Calculated properties

Compound; System; Theory; Remark; Rh 3d5/2 core-electron binding energy (CEBE) from EF on a scale anchored to one measured line [eV]; Rhodium 3d5/2 core-electron binding energy shift (ΔCEBE) from the same level in the substrate [eV]; Initial-state component of the Rh 3d5/2 binding energy shift with respect to the substrate line [eV]; Final-state term of ΔEB(Rh 3d5/2) relative to the substrate peak [eV]
clean Rh(111) surface; "surface Rh atom (bonded to 9 Rh, and to 2 C of the adsorbate; 0.1 Å above the adsorbate-free surface's top heavy atom; one of 2 alike) beside intact adsorbed aniline, surface coverage 1.01 nm⁻²"; r²SCAN ΔSCF on r²SCAN+rVV10 geometries; its lab check passed, but had no case like this; 307.17; -0.05; -0.33; 0.28